DFT results

We ran DFT-r2SCAN on a sheet of Mo4TeS3Se4 and found that its mixing enthalpy ΔH_mix with respect to MoSSe and MoTeSe in the same 2D structure is 5.684 meV atom⁻¹.